Within r2SCAN+rVV10, LaCm3O4Br4 (Amm2) is found to have a sizes of spin moments (with spin-orbit coupling, Cm) of 6.17 μB.
Mn3PdO8 (R-3m) was studied in hybrid DFT (HSE06), where its calculated least direct gap equals 3.09 eV.